Simulation summary

bare W(110), inhibitor layer of iodoethane (bound by EtI → C2H4* + I* + ½ H2), 1.48 nm² cell, 0.7 molecules per nm² | r2SCAN+rVV10 (remark: the first product reacted further) | average C-W bond length to the surface 2.37 Å | mean Bader charge summed over the atoms of a molecule's largest adsorbed fragment -0.89 e | Δμ per cell vs. the uninhibited surface (positive for positive end outward) 0.46 e Å